PBE run on tetragonal γ-LiAlO2, (001) surface, film thickness 9.4 Å finished: mean nearest-neighbour (NN) spacing = 1.777 Å, separation of the film's two opposite outermost atomic planes = 8.040 Å, shortest interatomic contact = 1.676 Å